Relaxed structures from a DFT study of a Ge vacancy near the interface of SiO2 on Si0.5Ge0.5(001) strained to Si

They can include metastable forms and reference structures, such as a clean host or a free molecule. Learned potentials proposed many of the starting structures, and made any amorphous part.

A periodic cell (Ge87H12O138Si178, charge -4), relaxed in HSE06:
415
Lattice="10.8886 10.8886 0 -10.8886 10.8886 0 0.5626 0.159 30.5215" pbc="T T T"
O 2.862 8.154 0.15
O -8.022 8.149 0.151
O -2.518 2.661 0.279
O -2.515 13.548 0.278
Si 1.705 7.071 0.627
Si 1.7 17.964 0.624
Si -6.952 9.306 0.66
Si 3.941 9.302 0.664
Si -9.557 12.102 0.733
Si 1.336 12.1 0.736
Si -6.482 15.043 0.662
Si 4.413 15.039 0.66
Si -3.371 7.333 0.806
Si -1.734 9.097 0.78
Si -3.605 12.421 0.799
Si 7.286 12.417 0.8
Si -3.383 18.225 0.805
Si -1.745 19.987 0.779
Si -1.444 3.768 0.875
Si -1.449 14.662 0.876
Si 2.825 5.403 1.911
Si 2.818 16.285 1.901
Si -2.562 5.483 2.046
Ge -5.26 8.216 1.971
Ge 0.143 8.218 1.999
Ge 5.619 8.206 1.982
Si -8.076 10.857 2.04
Si 2.812 10.851 2.044
Si -2.578 16.37 2.042
Ge 0.132 19.101 1.996
Si -2.596 10.814 2.147
Ge -5.176 13.67 2.074
Ge 5.707 13.66 2.076
Ge 0.121 2.62 2.191
Si 8.283 10.809 2.153
Ge 0.117 13.506 2.188
Ge -6.677 6.764 3.345
Si 1.548 4.071 3.416
Ge 4.213 6.759 3.375
Ge 4.222 12.246 3.407
Ge -6.686 12.279 3.395
Si 1.543 14.957 3.412
Si -3.87 4.136 3.494
Ge -1.153 6.774 3.477
Si -9.404 9.538 3.457
Si -3.999 9.544 3.507
Si 1.508 9.519 3.471
Si 6.881 9.54 3.515
Si -3.89 15.046 3.506
Ge -1.194 17.681 3.476
Ge -1.258 12.153 3.592
Ge 9.629 12.151 3.584
Si -8.019 8.169 4.778
Si -2.567 8.19 4.824
Si 2.882 8.167 4.819
Si 2.881 13.635 4.818
Si -7.984 13.676 4.84
Si -2.569 2.752 4.889
Ge 0.23 5.405 4.901
Ge 0.16 10.798 4.947
Ge 5.514 10.842 4.927
Ge -5.346 10.9 4.885
Si -2.576 13.65 4.876
Ge -5.322 16.317 4.904
Ge 0.17 16.267 4.865
Ge 5.568 16.313 4.856
Si -2.631 19.046 4.855
Ge 0.145 21.688 4.96
Ge -3.898 6.811 6.246
Si -6.732 9.518 6.23
Ge -9.341 12.276 6.244
Ge 1.56 17.688 6.237
Si -1.2 4.059 6.261
Si 4.13 4.155 6.318
Ge 1.686 6.728 6.32
Ge 6.864 6.9 6.346
Si 4.223 9.411 6.32
Si -1.248 9.47 6.303
Ge 1.562 12.244 6.266
Ge 6.966 12.244 6.265
Ge -3.933 12.285 6.281
Si -1.247 14.967 6.279
Si 4.197 14.962 6.25
Si -1.303 20.368 6.284
Si -2.553 5.401 7.636
Ge -5.31 8.212 7.638
Ge 0.216 8.156 7.643
Si 2.858 10.799 7.638
Si -8.039 10.861 7.646
Si -2.644 16.293 7.624
Ge 0.122 19.044 7.65
Ge 0.186 2.767 7.703
Si 8.248 10.811 7.692
Si -2.58 10.865 7.653
Ge 0.141 13.621 7.664
Ge 5.584 13.638 7.664
Ge -5.304 13.709 7.656
Si 2.872 16.298 7.66
Si 3.172 5.643 7.898
Ge 5.21 7.875 7.973
Si 1.653 4.151 8.977
Ge -1.191 6.765 9.036
Si 6.84 9.436 8.983
Ge 4.187 12.214 9.023
Ge 9.623 12.229 9.048
Ge -6.701 12.281 9.015
Si 6.999 14.968 9.046
Ge -1.287 17.654 9.034
Si 1.503 20.41 9.033
Si 1.61 9.442 9.101
Si -3.927 9.544 9.053
Ge -1.265 12.248 9.093
Si 1.539 14.954 9.054
Si -4.003 15.079 9.117
Ge 4.204 17.699 9.067
Ge 5.264 5.742 10.127
Si 3.137 7.995 10.214
Si 2.896 2.792 10.443
Ge 0.228 5.382 10.438
Si -2.568 8.164 10.385
Si 8.231 8.161 10.395
Ge 0.173 10.808 10.427
Ge 5.562 10.84 10.443
Ge -5.327 10.907 10.433
Si 2.885 13.614 10.438
Si -2.635 13.689 10.439
Ge 0.13 16.275 10.435
Si 8.311 13.636 10.476
Ge 5.62 16.298 10.458
Si 2.841 19.1 10.452
Ge 0.13 21.73 10.466
Si 4.299 4.172 11.745
Si -1.197 4.085 11.839
Ge 1.655 6.842 11.751
Si -1.266 9.484 11.798
Si 4.101 9.51 11.768
Si 9.573 9.469 11.778
Si -6.722 9.587 11.832
Ge 1.563 12.215 11.839
Ge -9.311 12.251 11.815
Si 4.222 14.954 11.842
Ge -3.991 17.606 11.758
Ge 1.528 17.661 11.841
Ge -3.867 6.809 11.853
Ge -3.969 12.307 11.871
Ge 6.905 12.273 11.858
Si -1.253 14.964 11.861
Ge 5.58 8.244 13.117
Si -2.65 10.805 13.148
Ge 0.187 2.726 13.227
Si 2.934 5.401 13.191
Ge 0.116 8.095 13.151
Ge -5.309 8.246 13.167
Si 8.228 10.797 13.161
Ge 0.172 13.613 13.215
Si -2.587 16.329 13.235
Si 2.917 16.293 13.237
Ge 0.051 19.015 13.192
Si -2.524 5.41 13.262
Si -8.024 10.898 13.304
Si 2.89 10.86 13.287
Ge -5.363 13.728 13.311
Ge 5.553 13.674 13.359
Si 1.465 9.447 14.525
Ge -1.27 12.138 14.484
Ge 9.619 12.138 14.475
Si 1.46 20.34 14.529
Si 1.611 4.077 14.598
Ge 4.263 6.864 14.569
Si -3.972 9.54 14.632
Si 6.89 9.522 14.621
Si 1.587 14.947 14.616
Ge 4.262 17.746 14.602
Ge -1.23 6.796 14.719
Si -3.873 15.033 14.693
Si 7.025 15.033 14.701
Ge -1.271 17.662 14.725
Ge -6.715 12.307 14.791
Ge 4.152 12.278 14.809
Si 0.057 10.716 15.839
Si 0.048 21.608 15.843
Si 2.808 8.169 15.943
Si 8.373 13.543 15.928
Si -2.523 13.55 15.924
Ge 0.257 5.382 16.033
Si -2.634 8.229 16.048
Si 8.239 8.235 16.049
Ge 0.245 16.275 16.042
Si 2.797 19.063 15.952
Ge -5.066 5.71 16.088
Ge 5.809 5.717 16.071
Ge -5.267 10.89 16.139
Ge 5.623 10.879 16.146
Si 3.007 3 16.191
Si 3.008 13.884 16.2
O -9.815 11.739 16.612
O 1.078 11.744 16.606
Si -0.809 3.618 17.19
Si -0.815 14.502 17.193
Si 4.23 4.609 17.318
Si -6.897 9.605 17.338
Si 3.987 9.598 17.342
Si 9.419 9.746 17.323
Si -1.462 9.751 17.323
Si 4.229 15.495 17.324
Si 1.834 6.574 17.351
Si -3.567 12.057 17.38
Si 7.317 12.052 17.382
Si 1.829 17.459 17.357
Si 0.795 2.017 17.694
O 2.286 2.663 17.69
Si 0.793 12.903 17.694
O 2.282 13.556 17.697
Ge -3.951 7.182 17.757
Ge 6.932 7.171 17.751
O 3.07 5.636 17.892
O -2.47 10.935 17.887
O 8.421 10.938 17.89
O 3.076 16.533 17.894
H -7.8 10.555 18.044
H 3.089 10.548 18.055
H -1.238 4.017 18.545
H -1.238 14.901 18.549
O -5.871 14.866 18.607
O 5.018 14.865 18.611
O 1.101 7.192 18.678
O -0.901 8.952 18.655
O -4.073 12.903 18.692
O 6.819 12.905 18.694
O 1.102 18.082 18.682
O -0.9 19.84 18.654
Si 5.342 8.547 18.875
Si -5.55 8.551 18.876
O 0.325 1.276 19.06
O 0.323 12.157 19.058
Si -4.565 14.294 19.347
Si 6.326 14.293 19.349
O -3.342 4.477 19.424
Si -0.251 7.668 19.398
O -3.341 15.363 19.426
Si -0.254 18.556 19.4
O -1.293 6.417 19.473
O -1.293 17.304 19.473
Si -2.877 6.032 19.635
Si -2.879 16.92 19.632
O -4.951 9.84 19.736
O 5.944 9.836 19.736
O -6.125 7.539 20.053
O 4.769 7.536 20.054
Si 0.035 1.265 20.633
Si 0.036 12.151 20.631
O 0.171 8.153 20.89
O -5.044 13.991 20.852
O 5.848 13.991 20.855
O 0.169 19.042 20.891
O -1.55 12.089 21.013
O 9.337 12.091 21.014
O 0.666 2.615 21.225
O -3.134 6.321 21.238
Si -5.242 10.409 21.219
Si 5.647 10.408 21.217
O -10.19 10.794 21.234
O 0.7 10.793 21.235
O 0.669 13.502 21.219
O -3.134 17.21 21.235
O -6.237 11.677 21.286
O 4.652 11.676 21.281
O -7.626 13.858 21.523
O 3.265 13.858 21.521
Si -6.303 7.681 21.653
Si 4.588 7.681 21.652
Si -6.163 13.234 21.717
Si 4.727 13.232 21.716
Si 0.046 9.443 21.845
O -3.845 10.902 21.842
O 7.042 10.905 21.843
Si 0.044 20.333 21.845
O 1.609 4.973 21.934
O 1.609 15.86 21.931
O 3.068 7.273 22.021
O 3.066 18.161 22.02
Si 1.797 3.354 22.09
O -5.945 9.211 22.067
O 4.944 9.212 22.066
O -1.535 9.71 22.098
O 9.352 9.711 22.097
Si -2.289 11.14 22.106
Si 8.599 11.141 22.106
Si 1.798 14.241 22.087
O -5.336 6.702 22.492
O 5.555 6.704 22.496
Si -3.845 6.119 22.676
Si -3.842 17.009 22.675
Si 2.349 6.086 22.842
Si 2.346 16.974 22.84
O -3.896 4.563 23.146
O -3.894 15.453 23.145
O -5.659 13.418 23.247
O 5.229 13.416 23.248
O 0.774 9.165 23.252
O 0.772 20.055 23.251
O 1.558 2.837 23.598
O 3.484 5.259 23.642
O -2.138 11.812 23.56
O 8.75 11.812 23.561
O 1.559 13.722 23.594
O 3.482 16.148 23.642
O 1.35 6.713 23.938
O -3.128 6.954 23.869
O 1.346 17.601 23.934
O -3.122 17.843 23.867
Si -4.673 14.386 24.09
Si 6.214 14.384 24.091
H 1.995 3.265 24.339
H 1.994 14.149 24.336
Si 0.681 8.09 24.446
Si 0.681 18.979 24.445
O -0.844 7.776 24.794
O -0.842 18.667 24.801
O -3.664 13.443 24.924
O 7.224 13.443 24.925
Si -2.78 12.092 25.005
Si 8.108 12.092 25.006
Si 3.937 5.113 25.173
Si -2.279 7.227 25.219
O -5.547 15.221 25.166
O 5.339 15.22 25.165
Si 3.935 16.001 25.172
Si -2.278 18.116 25.219
O -3.687 10.812 25.452
O 7.202 10.812 25.453
O 1.407 8.674 25.743
O 1.415 19.561 25.738
O 2.753 4.219 25.834
O 4.085 6.564 25.843
O 2.751 15.107 25.834
O 4.084 17.452 25.843
O -2.125 5.83 26.034
O -1.545 12.346 26.012
O 9.343 12.347 26.012
O -2.125 16.718 26.033
O -2.932 8.372 26.169
O 7.955 8.371 26.169
O -5.441 8.832 26.234
O 5.447 8.834 26.236
Si -3.999 9.561 26.446
Si 6.889 9.561 26.447
H -8.027 10.622 26.422
H 2.862 10.62 26.418
O 0.792 2.673 26.683
O 0.792 13.56 26.684
Si -6.326 7.658 26.937
Si 4.562 7.658 26.938
Si -8.728 9.445 26.947
Si 2.16 9.445 26.947
Si 2.062 3.559 27.142
Si 2.062 14.447 27.142
Si -0.708 2.231 27.153
Si -0.708 13.119 27.153
O -1.497 3.616 27.482
Si -1.877 5.197 27.508
O -7.636 8.386 27.549
O 3.251 8.385 27.548
O -1.496 14.504 27.481
Si -1.878 16.085 27.507
O -7.716 13.514 27.838
O 3.173 13.515 27.838
O -3.969 10.179 27.943
O 6.921 10.179 27.945
O -5.548 15.047 27.93
O 5.342 15.046 27.93
O -5.457 6.836 28.034
O 5.431 6.836 28.035
O 1.08 9.936 28.044
O 1.075 20.819 28.04
O 1.645 4.755 28.123
O 1.644 15.643 28.123
O -0.656 6.032 28.192
O -0.656 16.919 28.192
O -3.25 5.372 28.329
O 5.411 12.35 28.29
O -5.478 12.351 28.292
O -3.251 16.259 28.328
O -0.532 12.052 28.36
O 10.358 12.052 28.359
Si -6.28 13.729 28.548
Si 4.611 13.727 28.547
Si -4.832 16.343 28.62
Si 6.057 16.343 28.619
Si -4.712 11.123 29.038
Si 6.175 11.121 29.04
Si 0.607 5.526 29.093
Si 0.141 10.752 29.087
Si 11.028 10.75 29.084
Si 0.605 16.413 29.092
O -0.96 9.742 29.712
O 9.926 9.744 29.712
O 1.437 6.704 29.808
O -5.776 10.212 29.844
O 5.111 10.212 29.845
O 1.438 17.592 29.806
H -3.101 7.255 29.895
H -3.101 18.146 29.892
O -3.617 11.798 29.997
O 7.269 11.801 29.997
O 0.001 4.471 30.132
O -6.459 14.062 30.113
O 4.433 14.06 30.113
O 0.002 15.361 30.134
O -5.098 16.27 30.214
O 5.79 16.271 30.213
H 2.506 2.26 30.269
H 2.507 13.148 30.271
O -9.894 11.222 30.354
O 0.989 11.228 30.36
